First-principles data

PBEsol run on alpha-cristobalite SiO₂ (101) surface carrying 4.9 × 10¹⁴ single silanols/cm², band of the bend of OH bonded to Si (mixed with the Si-O stretch of OH bonded to Si; motion of the slab's own bonds; the higher in wavenumber of 2 such; 2 modes per cell) at the reacting site before the step O-SiMe3* + Sn(NMe2)4 → O-Sn(NMe2)3* + SiMe3(NMe2) (earlier: SiMe3(NMe2) binds at O-H and loses NMe2 as HNMe2), 1.6 nm² cell (remark: not checked against measurements) finished: infrared intensity I_⊥ (per cell, field perpendicular to the surface plane) = 19 km/mol
HSE06 on r²SCAN geometries run on amorphous InGaZnO4 (cooled at 3 K/ps), Ga atom (bonded to 4 O at 1.81 to 1.88 Å) (the 3rd highest in coupling of 3 such), defect-free, quenched sample 6 (remark: such values missed their lab check; a learned potential made the glass) finished: gallium-71 quadrupolar coupling C_Q = -16.0 MHz
PBEsol on r²SCAN geometries run on sp²-bonded a-BN with one extra Ir atom, charge 0, mean over cells (remark: not checked against measurements; the glass is a bond-switching model; the guest binds to a flaw of the glass in some cells; the glass settles at the lowest site, which raises the barrier; a lower path may be missing) finished: migration barrier over 10 Å from the lowest-energy site = 2.79 eV
RPBE//rev-vdW-DF2 run on surface reaction SiHI₃_ads → SiHI₂_ads + I_ads on CoSi₂(110), Co/Si termination (remark: not checked against measurements) finished: ΔE of reaction with adsorbates at infinite separation = -1.18 eV
LC-ωPBE-D3(BJ)/SMD//B3LYP-D4 with no outer waters run on aqueous conversion of [Ca(C6H5O7)(OH)(H2O)3]²⁻ (distorted capped trigonal prismatic, singlet, ligand bound by 1 alcohol OH and 2 carboxyl O, protonated at coordinated alcohol O) to [Ca(C6H5O7)(OH)(H2O)2]²⁻ (octahedral, singlet, ligand bound by 1 alcohol OH and 2 carboxyl O, protonated at coordinated alcohol O), balanced by liquid water; ligand, in any protonation state: citrate (remark: not checked against measurements) finished: standard Gibbs energy change (ΔG°, 25 °C) = 14.6 kJ/mol
rev-vdW-DF2 run on hydroxylated rutile SnO2(110), with 4.7 terminal OH and 4.7 bridging OH per nm², ordered monolayer of the aminosilane C10H17NSi (O-H* + R-SiMe2(NMe2) → O-SiMe2R* + HNMe2, R = phenyl), 3.11 molecules per nm², 2 per cell (remark: this kind of calculation missed its lab check; sensitive to the slab's thickness) finished: z_max(molecules) − z_max(uncoated surface), excluding H atoms = 5.5 Å
PBE0-D3(BJ) on r²SCAN+rVV10 geometries run on amorphous AlN, reaction Al-N + CH3OH → Al-OCH3 + H-N of one molecule with one Al-N bond, at one 1.9 Å bond picked for a low transition state, with the attacked Al bonded to 4 N, and the leaving N to 5 Al at angles of 85°, 96°, 104° and 133° to the bond (remark: a learned potential made the glass; the attacked bond doesn't fully break) finished: calculated Γ-point band gap of the cell at the transition state = 4.27 eV, calculated Γ-point band gap of the product supercell = 4.27 eV
r²SCAN ΔSCF on r²SCAN+rVV10 geometries run on β-Si3N4(0001) with 6.0 NH2 and 6.0 NH per nm², C atom (in C4H12HfN2; bonded to 3 H and N; one of 4 alike) of the adsorbed product of the step N-H* + N-Hf(NMe2)3* → (N)2Hf(NMe2)2* + HNMe2 (earlier: Hf(NMe2)4 binds at N-H and loses NMe2 as HNMe2), coverage 0.67 per nm² (remark: not checked against measurements; the product may have lower forms) finished: core-level C 1s binding-energy shift relative to C bonded to 3 H and N in gaseous Hf(NMe2)4, a mean over 8 such atoms = -1.15 eV, ΔE_IS(C 1s) relative to C bonded to 3 H and N in gaseous Hf(NMe2)4, averaged over 8 such atoms = -0.36 eV, final-state (screening) contribution to the C 1s core-level shift relative to C bonded to 3 H and N in gaseous Hf(NMe2)4, a mean over 8 such atoms = -0.79 eV
r²SCAN on HSE06 geometries run on diamond cubic Si [Fd3̄m, no. 227], S at a substitutional site complexed with S at a substitutional site (S_{Si}–S_{Si}), charge +1, spin 1/2, about D3d symmetry, nucleus: Si with 4 Si at 2.35 to 2.37 Å, 3.8 Å from the atom with the most spin, mean of 12 alike (remark: probably depends on the cell's size; sensitive to the k-mesh) finished: local spin population from Voronoi analysis = 0.009 electrons
RPBE//rev-vdW-DF2 run on splitting of chemisorbed SiI₃OCH₃ into adsorbed SiI₂OCH₃ and an iodine adatom on Si-terminated NbSi₂(101̄2) (remark: further bonds break past the saddle) finished: E_TS − E(gas-phase reactant) = 0.55 eV
r²SCAN+rVV10 run on isolated Ru atom on a graphene sheet under 1.5% in-plane biaxial tensile strain finished: closest C separation at the energetically most favourable adsorption site = 2.24 Å, vertical distance above the outermost atom of the clean surface, at the minimum-energy site = 1.70 Å, Bader charge at the lowest-energy site = 0.48 e, abs(μ_spin) on the adatom (Hirshfeld, lowest site) = 1.72 μB
HSE06 (relaxed in HSE06) run on H interstitial in an amorphous In-La mixed oxide (In:La = 5:1 by moles of metal) (remark: a learned potential made the glass; not checked against measurements; the RPA puts such levels lower in energy) finished: standard deviation over sites of the (+1/-1) transition level (only hydride configurations counted for charge -1) = 0.29 eV
PBEsol run on Si₀.₅Ge₀.₅(100), dimers OH-terminated on Si and H-terminated on Ge, alternating sides along the row, band of the torsion of OH bonded to Si (2 modes per cell) at the reacting site after the step O-H* + MoO2Cl2 → O-MoO2Cl* + HCl, 1.2 nm² cell (remark: not checked against measurements; one random arrangement of the alloy; the product may have lower forms; rough, from few k-points) finished: infrared band strength per cell, summed over the two in-plane axes = 110 km/mol
r2SCAN run on amorphous oxide with a metal composition of In:Ga:Zn = 1:2:1, Ga atom (bonded to 4 O; 3.28 Å from the defect) at interstitial H (charge -1; as a hydroxyl; nearest metals In at 2.7 Å, In at 2.9 Å, Ga at 3.1 Å, Ga at 3.2 Å and In at 3.2 Å) (remark: such values missed their lab check; a learned potential made the glass; metals trap two of the electrons, and in HSE06 such forms are almost never as stable as charge +1; includes a lasting rearrangement of the glass) finished: gallium-71 quadrupolar coupling C_Q = 5.3 MHz, asymmetry η_Q of the quadrupole coupling tensor = 0.76
r2SCAN run on amorphous In-Ga oxide (In:Ga = 1:1), Ga atom (bonded to 4 O; to 5 O without the defect; 2.37 Å from the defect) at an O vacancy holding two H (charge +2; as one H on metal and a hydroxyl; the missing O was bonded to 3 In and 1 Ga; nearest metals In at 2.0 Å, In at 2.2 Å, Ga at 2.4 Å, In at 2.8 Å and In at 3.8 Å) (remark: such values missed their lab check; a learned potential made the glass) finished: gallium-71 quadrupolar coupling C_Q = -31.3 MHz, asymmetry η_Q of the quadrupole coupling tensor = 0.87
RPBE//rev-vdW-DF2 run on the reaction Ir(CH2CHCH2)3* → Ir(CH2CHCH2)2(CH2CCH2)* + H* on Ir(111) precovered with 5.0 CH3C per nm², 1.61 nm² cell (remark: the barrier may be too low, as DFT didn't follow the whole path; any barrier to entering the layer is left out) finished: E_TS − E(gas-phase reactant) = 2.07 eV